Relaxed structures from a DFT study of one Re atom on free-standing monolayer 1H-WS2 with two neighbouring S vacancies in the upper face

They can include metastable forms and reference structures, such as a clean host or a free molecule. Learned potentials proposed many of the starting structures, and made any amorphous part.

A slab (ReS52W27, net moment 5 μB), relaxed in r2SCAN+rVV10:
80
Lattice="14.2655 8.2362 0 -14.2655 8.2362 0 0 0 17" pbc="T T F"
S -0.808 1.428 6.777
S 0.825 15.069 6.764
S -10.241 6.824 6.944
S 11.791 6.827 6.893
S 2.328 1.45 6.966
S -5.558 4.119 7.047
S -2.413 4.17 6.952
S 0.801 4.151 6.987
S -0.799 6.921 7.025
S 10.293 9.618 6.99
S 2.378 12.35 7.015
S 5.569 12.327 7.045
S -0.794 12.359 6.993
S 3.956 4.105 7.109
S 7.106 4.132 7.114
S -7.133 6.876 7.061
S -3.984 6.896 7.052
S 2.386 6.861 7.087
S 5.543 6.856 7.121
S 8.708 6.876 7.085
S -8.754 9.641 7.076
S -5.58 9.632 7.09
S -2.398 9.642 7.057
S 0.796 9.621 7.053
S 3.965 9.601 7.086
S 7.135 9.594 7.082
S -4.002 12.359 7.06
Re -0.723 16.042 8.223
W -2.276 2.33 8.437
W -11.944 7.763 8.377
W 0.598 2.308 8.48
W -0.813 5.053 8.54
W -2.349 13.294 8.547
W 0.782 13.382 8.519
W 3.888 2.25 8.625
W -7.136 5.036 8.615
W -3.961 5.04 8.588
W 2.342 5.01 8.634
W -8.752 7.789 8.594
W -5.561 7.79 8.635
W -2.387 7.804 8.609
W 0.782 7.793 8.619
W 10.374 7.811 8.565
W -3.972 10.547 8.635
W 2.365 10.549 8.615
W 5.555 10.525 8.64
W 8.745 10.529 8.606
W -0.788 10.558 8.599
W 3.96 13.269 8.562
W 5.525 5.028 8.686
W 8.72 5.051 8.651
W 3.952 7.782 8.666
W 7.145 7.786 8.666
W -7.167 10.531 8.665
S -2.092 15.207 10.016
S 1.999 1.225 10.139
S -2.326 4.064 10.099
S 0.674 4.051 10.127
S -10.429 6.876 10.066
S 10.473 9.648 10.091
S -0.75 12.453 10.12
S 2.328 12.454 10.122
S -5.528 4.122 10.168
S 3.895 4.067 10.212
S 7.132 4.127 10.232
S 2.34 6.849 10.202
S -7.17 6.87 10.176
S -3.957 6.858 10.174
S -0.81 6.854 10.152
S 5.544 6.874 10.236
S 8.804 6.907 10.183
S -8.791 9.583 10.197
S -5.557 9.618 10.207
S -2.367 9.639 10.178
S 0.781 9.639 10.177
S 3.945 9.641 10.204
S 7.171 9.63 10.206
S -3.913 12.403 10.171
S 5.528 12.378 10.17
W 0.554 15.688 10.21

A slab (ReS52W27, net moment 3 μB), relaxed in r2SCAN+rVV10:
80
Lattice="14.2655 8.2362 0 -14.2655 8.2362 0 0 0 17" pbc="T T F"
S -11.577 9.771 5.918
S -0.767 1.356 7.587
Re -12.676 9.139 7.6
S 0.804 15.107 7.586
S -2.355 15.097 7.775
S -5.551 4.108 7.932
S -2.395 4.144 7.876
S 0.772 4.14 7.922
S -10.28 6.811 7.922
S 8.727 6.847 7.908
S -3.978 6.869 7.945
S -0.804 6.886 7.933
S -2.39 9.613 7.931
S 0.796 9.587 7.932
S 3.973 9.569 7.945
S 7.144 9.572 7.931
S 10.327 9.628 7.856
S -7.166 12.319 7.941
S -3.958 12.347 7.908
S -0.75 12.343 7.855
S 2.405 12.303 7.876
S 5.575 12.309 7.933
S 3.885 4.013 7.954
S -7.143 6.85 7.955
S 2.374 6.837 7.955
S 5.532 6.809 7.951
S -8.834 9.571 7.955
S -5.589 9.599 7.951
W -0.702 16.051 9.192
W -2.259 2.278 9.352
W 10.388 7.797 9.404
W -2.305 13.31 9.404
W 0.857 13.354 9.352
W 0.534 2.337 9.458
W -7.13 5.007 9.508
W -3.962 5.017 9.487
W -0.816 5.04 9.479
W 2.347 4.994 9.51
W 5.505 4.966 9.504
W -11.96 7.506 9.457
W -8.754 7.748 9.51
W 3.959 7.747 9.515
W 7.151 7.743 9.49
W -5.563 7.768 9.515
W -2.388 7.79 9.503
W 0.785 7.77 9.508
W -10.521 10.382 9.467
W -7.198 10.497 9.504
W -3.971 10.534 9.49
W -0.781 10.541 9.47
W 2.377 10.509 9.487
W 5.566 10.486 9.504
W 8.752 10.502 9.47
W 3.97 13.222 9.479
W -5.537 13.26 9.476
S -2.134 15.225 10.891
S -2.343 4.02 11.004
S 3.887 3.981 11.037
S 8.807 6.871 11.009
S -12.24 9.39 10.956
S -8.861 9.588 11.037
S 10.461 9.604 10.965
S -7.142 12.333 11.05
S -3.898 12.404 11.009
S 2.324 12.41 11.004
S -0.704 12.471 10.965
S -5.529 4.08 11.054
S 0.727 4.091 11.082
S -10.346 6.797 11.082
S -7.151 6.845 11.074
S -3.963 6.847 11.066
S 2.366 6.834 11.074
S 5.554 6.81 11.06
S -0.811 6.861 11.063
S -5.577 9.617 11.06
S -2.374 9.644 11.051
S 0.783 9.62 11.054
S 3.962 9.594 11.066
S 7.179 9.57 11.051
S 5.55 12.316 11.063

A slab (ReS52W27, net moment 3 μB), relaxed in r2SCAN+rVV10:
80
Lattice="14.2655 8.2362 0 -14.2655 8.2362 0 0 0 17" pbc="T T F"
S 0.629 14.951 6.2
S -0.881 1.393 6.255
S 2.391 1.538 6.322
S -2.426 4.128 6.44
S 0.765 4.179 6.408
S 11.772 6.836 6.352
S 3.974 4.15 6.532
S -7.052 6.805 6.483
S -3.935 6.872 6.518
S -0.797 6.911 6.505
S 2.381 6.887 6.55
S 8.668 6.865 6.543
S -2.385 9.634 6.549
S 10.25 9.635 6.465
S -8.696 9.689 6.5
S -0.803 12.322 6.502
S -3.999 12.356 6.535
S -5.587 4.116 6.566
S 7.13 4.116 6.582
S 5.533 6.871 6.587
S -5.55 9.639 6.565
S 0.799 9.633 6.573
S 3.958 9.63 6.614
S 7.102 9.621 6.584
S 2.415 12.388 6.662
S 5.466 12.403 6.702
S -10.451 6.954 7.093
Re -12.59 8.064 7.717
W 13.388 7.767 7.784
W -2.339 2.256 7.934
W 0.679 2.28 7.853
W -0.826 5.029 8.007
W 10.313 7.806 8.033
W -8.485 7.897 8.026
W -2.381 13.314 8.035
W 0.711 13.327 8.013
W 3.955 2.327 8.083
W -3.953 5.027 8.075
W 2.344 5.016 8.064
W 5.533 5.029 8.139
W 8.716 5.05 8.125
W -5.495 7.779 8.094
W -2.372 7.791 8.095
W 0.778 7.777 8.105
W 7.13 7.782 8.14
W -7.152 10.525 8.14
W -3.961 10.549 8.12
W -0.81 10.544 8.116
W 8.731 10.522 8.111
W -7.123 5.048 8.164
W 3.947 7.777 8.151
W 2.35 10.523 8.171
W 5.556 10.515 8.187
W 3.923 13.214 8.395
W -10.667 7.754 9.334
S 0.696 4.012 9.532
S 12.03 6.982 9.536
S 2.174 1.392 9.604
S -2.33 4.028 9.569
S -0.805 6.82 9.632
S 10.427 9.611 9.595
S -0.818 12.468 9.632
S -5.498 4.114 9.678
S 3.902 4.116 9.667
S 7.131 4.12 9.7
S -3.925 6.846 9.66
S 2.336 6.82 9.668
S -7.072 6.904 9.677
S 5.542 6.857 9.707
S 8.77 6.895 9.662
S -5.533 9.609 9.677
S -2.381 9.623 9.68
S 0.747 9.588 9.693
S 3.946 9.596 9.737
S 7.18 9.594 9.713
S -3.928 12.407 9.658
S 2.155 12.354 9.723
S -8.866 9.55 9.785
S 5.637 12.29 9.786
S -10.4 6.153 10.8

A slab (ReS52W27, net moment 3 μB), relaxed in r2SCAN+rVV10:
80
Lattice="14.2655 8.2362 0 -14.2655 8.2362 0 0 0 17" pbc="T T F"
S -0.745 1.599 6.715
S 0.823 4.48 6.682
S -10.134 6.806 6.795
S -11.838 9.636 6.831
S 2.496 12.307 6.812
S 3.972 4.138 6.94
S -2.389 4.201 6.882
S -0.817 7.04 6.932
S 2.407 7.015 6.929
S 5.667 12.308 6.927
S 0.844 15.137 6.866
S -5.48 4.094 6.972
S 7.06 4.086 7.019
S -7.077 6.845 6.97
S 8.68 6.812 7.031
S -3.952 6.904 6.989
S 5.554 6.864 6.987
S -8.745 9.623 6.975
S -5.61 9.575 7.024
S 4.024 9.628 6.955
S 7.209 9.584 6.985
S 10.378 9.553 6.972
S -2.401 9.688 7.023
S 0.766 9.715 6.973
S -4.159 12.24 6.975
S -2.528 14.938 7.035
S -0.856 12.442 7.056
W 0.805 2.727 8.199
Re 0.229 0.396 8.439
W -2.245 2.368 8.378
W -0.773 5.159 8.414
W 2.382 5.154 8.444
W -11.684 7.594 8.355
W 4.054 13.243 8.441
W 1.063 13.267 8.408
W 3.879 2.288 8.478
W -7.07 5.01 8.524
W -3.914 5.05 8.525
W -8.704 7.75 8.503
W 3.984 7.828 8.53
W 0.801 7.879 8.511
W 5.616 10.518 8.523
W 8.809 10.505 8.538
W 2.426 10.566 8.499
W 5.491 5.033 8.558
W 10.256 7.732 8.597
W -5.55 7.751 8.57
W -2.384 7.85 8.555
W 7.122 7.768 8.565
W -7.207 10.493 8.585
W -4.052 10.483 8.604
W -0.798 10.614 8.568
W -2.719 13.099 8.618
W -5.65 13.203 8.607
W -0.941 14.927 8.739
S 1.985 1.214 9.901
S -2.246 4.111 10.01
S 0.778 4.237 9.98
S 10.514 9.632 10.039
S -0.703 12.611 10.047
S -5.475 4.103 10.093
S 3.853 4.11 10.061
S -10.284 6.796 10.054
S -7.141 6.828 10.101
S 8.643 6.845 10.148
S -3.93 6.857 10.119
S -0.773 6.924 10.06
S 2.376 6.932 10.068
S 5.514 6.874 10.12
S -8.852 9.576 10.087
S 7.199 9.617 10.106
S -2.37 9.662 10.144
S 0.819 9.696 10.091
S 3.999 9.652 10.084
S 5.602 12.346 10.065
S 2.485 12.403 10.064
S 7.009 4.083 10.157
S -5.632 9.544 10.157
S -4.168 12.222 10.249
S -2.646 14.942 10.318

A slab (ReS52W27, net moment 3 μB), relaxed in r2SCAN+rVV10:
80
Lattice="14.2655 8.2362 0 -14.2655 8.2362 0 0 0 17" pbc="T T F"
S -0.812 1.423 6.777
S 0.82 15.065 6.764
S -10.245 6.82 6.944
S 11.788 6.824 6.893
S 2.324 1.447 6.965
S -5.562 4.115 7.048
S 0.797 4.148 6.987
S -2.416 4.166 6.952
S -0.803 6.918 7.026
S 10.289 9.614 6.991
S 2.374 12.346 7.015
S 5.566 12.323 7.045
S -0.798 12.356 6.994
S 3.953 4.101 7.109
S 7.102 4.128 7.114
S -7.137 6.873 7.061
S -3.987 6.892 7.053
S 2.382 6.857 7.087
S 5.539 6.853 7.121
S 8.704 6.872 7.086
S -8.757 9.637 7.076
S -5.584 9.629 7.091
S -2.401 9.638 7.057
S 0.792 9.618 7.053
S 3.961 9.597 7.087
S 7.131 9.591 7.082
S -4.005 12.355 7.061
Re -0.727 16.038 8.224
W -2.28 2.326 8.438
W -11.948 7.759 8.376
W 0.595 2.304 8.48
W -0.817 5.049 8.54
W -2.353 13.29 8.548
W 0.778 13.379 8.519
W 3.884 2.246 8.625
W -7.14 5.032 8.615
W -3.965 5.036 8.588
W 2.338 5.006 8.634
W -8.756 7.785 8.595
W -5.565 7.786 8.635
W -2.391 7.8 8.61
W 0.778 7.79 8.62
W 10.37 7.807 8.566
W -3.976 10.543 8.636
W 2.361 10.545 8.616
W 5.551 10.522 8.641
W 8.741 10.526 8.607
W -0.792 10.554 8.6
W 3.956 13.266 8.562
W 5.521 5.025 8.686
W 8.717 5.047 8.652
W 3.948 7.778 8.666
W 7.141 7.782 8.666
W -7.171 10.527 8.665
S -2.096 15.204 10.017
S 1.996 1.222 10.138
S 0.671 4.047 10.127
S -2.329 4.06 10.099
S -10.434 6.872 10.066
S 10.469 9.644 10.091
S -0.753 12.45 10.12
S 2.324 12.451 10.122
S -5.532 4.119 10.168
S 3.891 4.064 10.212
S 7.128 4.123 10.233
S 2.336 6.845 10.202
S -7.174 6.866 10.176
S -3.961 6.854 10.175
S -0.813 6.851 10.152
S 5.54 6.87 10.236
S 8.8 6.903 10.184
S -8.795 9.58 10.197
S -5.561 9.614 10.208
S -2.37 9.636 10.178
S 0.777 9.635 10.177
S 3.941 9.637 10.204
S 7.167 9.626 10.206
S -3.917 12.4 10.172
S 5.524 12.374 10.17
W 0.552 15.684 10.21

A slab (ReS52W27, net moment 3 μB), relaxed in r2SCAN+rVV10:
80
Lattice="14.2655 8.2362 0 -14.2655 8.2362 0 0 0 17" pbc="T T F"
S -1.108 1.506 5.857
Re -0.094 0.925 7.614
S 0.778 15.141 7.672
S 2.324 1.375 7.793
S -2.304 4.018 7.94
S -10.301 6.872 7.876
S 10.431 9.569 7.946
S -0.812 12.327 7.948
S 5.563 12.336 7.946
S 2.331 12.356 7.909
S -2.401 15.019 7.932
S -5.51 4.083 7.964
S 3.965 4.134 8.014
S 0.848 4.19 7.958
S -3.944 6.828 7.984
S 8.726 6.84 8.007
S -7.13 6.854 7.967
S -0.782 6.875 7.986
S 2.398 6.878 8.016
S 5.557 6.856 8.024
S -8.745 9.626 7.981
S -5.557 9.587 8.006
S -2.384 9.599 8.003
S 0.791 9.601 7.989
S 3.977 9.605 7.989
S 7.18 9.587 7.988
S -7.138 12.346 8.021
S -3.985 12.32 8.009
W -11.988 7.762 9.336
W -2.115 2.131 9.415
W 0.736 13.379 9.416
W -0.828 15.822 9.444
W 3.893 2.275 9.528
W 0.783 2.372 9.474
W -7.122 5.015 9.515
W -3.913 4.968 9.518
W -0.765 5.012 9.516
W -5.548 7.742 9.547
W -8.761 7.772 9.502
W 10.362 7.752 9.535
W -0.784 10.528 9.55
W 2.371 10.548 9.524
W 5.572 10.526 9.533
W 8.803 10.495 9.523
W 3.925 13.288 9.454
W 2.389 5.047 9.585
W 5.546 5.022 9.586
W -2.373 7.762 9.554
W 0.8 7.784 9.565
W 3.974 7.794 9.577
W 7.159 7.772 9.569
W -7.154 10.502 9.564
W -3.97 10.5 9.573
W -2.378 13.245 9.554
W -5.544 13.251 9.581
S -2.28 3.944 11.021
S -10.457 6.878 10.985
S -12.066 9.49 11.019
S 10.516 9.597 11.034
S 2.304 12.469 11.013
S -5.51 4.086 11.076
S 0.754 4.117 11.139
S 3.945 4.068 11.134
S -7.174 6.839 11.08
S -3.947 6.796 11.098
S -0.794 6.836 11.106
S 2.383 6.884 11.143
S 5.563 6.87 11.141
S 8.762 6.87 11.123
S -8.79 9.583 11.09
S -5.565 9.565 11.123
S -2.365 9.598 11.123
S 0.808 9.633 11.113
S 7.192 9.625 11.099
S 3.97 9.658 11.107
S -7.136 12.328 11.141
S -3.953 12.333 11.137
S -0.725 12.434 11.072
S 5.515 12.383 11.055
S -2.311 15.103 11.142

A slab (ReS52W27, net moment 1 μB), relaxed in r2SCAN+rVV10:
80
Lattice="14.2655 8.2362 0 -14.2655 8.2362 0 0 0 17" pbc="T T F"
S 0.634 4.696 6.719
S -11.454 9.159 6.668
S 3.823 4.023 6.995
S 11.893 6.871 7.016
S 0.782 15.047 6.955
S -0.644 1.442 7.066
S -2.432 4.133 7.106
S -10.239 6.732 7.114
S 5.517 6.851 7.119
S 8.718 6.861 7.127
S 2.361 7.023 7.09
S -8.583 9.515 7.081
S 10.301 9.621 7.086
S -7.151 12.327 7.116
S -3.969 12.349 7.149
S -0.789 12.348 7.123
S 2.353 12.325 7.128
S -5.561 4.1 7.176
S -7.099 6.815 7.177
S -3.98 6.874 7.199
S -0.878 6.984 7.18
S -5.523 9.591 7.191
S -2.394 9.64 7.2
S 3.954 9.63 7.177
S 7.125 9.593 7.158
S 0.761 9.654 7.178
S 5.567 12.311 7.175
Re 1.539 2.697 7.264
W 2.229 5.139 8.52
W -11.939 7.688 8.546
W -10.288 10.309 8.507
W -0.739 15.983 8.502
W -2.339 2.282 8.611
W 5.47 4.977 8.622
W -0.839 5.059 8.649
W 10.364 7.798 8.646
W 0.781 13.345 8.622
W -3.977 5.018 8.733
W 8.702 5.033 8.688
W -8.705 7.734 8.699
W 0.773 7.824 8.722
W 3.944 7.777 8.707
W 7.122 7.751 8.693
W -7.143 10.507 8.706
W 2.353 10.537 8.739
W 5.552 10.5 8.742
W 8.732 10.494 8.711
W -0.801 10.565 8.75
W 3.946 13.219 8.706
W -2.353 13.315 8.666
W -7.134 5.002 8.75
W -5.558 7.763 8.764
W -2.418 7.819 8.773
W -3.967 10.551 8.752
W 0.438 2.005 9.146
S 3.8 3.997 10.042
S -2.345 4.052 10.227
S 0.718 4.131 10.248
S 7.056 4.129 10.224
S -10.407 6.833 10.201
S 2.349 6.829 10.246
S 5.516 6.778 10.225
S 8.758 6.873 10.226
S 12.061 6.965 10.18
S -8.769 9.581 10.237
S 10.413 9.591 10.225
S -0.765 12.481 10.248
S -5.544 4.071 10.299
S -7.162 6.837 10.312
S -3.978 6.839 10.329
S -0.814 6.854 10.272
S -11.924 9.391 10.258
S -5.571 9.626 10.303
S 0.775 9.633 10.314
S 3.949 9.594 10.293
S 7.15 9.557 10.281
S -2.388 9.66 10.332
S 5.526 12.331 10.302
S -3.954 12.423 10.263
S 2.307 12.428 10.258
